Simulation summary

Compound & System & Method & Remark & Average ICOHP of the Br-Ge bonds for added Br coordinated to 2 Ge [eV] & Mean bromine–germanium bond order (ICOBI) for added bromine bound to 2 Ge \\
\hline
clean rutile GeO$_{2}$(110) surface after O → 2 Br exchange at 2.8 O sites per nm² & 1.07 nm² cell & r²SCAN+rVV10 & from a provisional projection; sensitive to the slab's thickness & -4.02 & 0.54 \\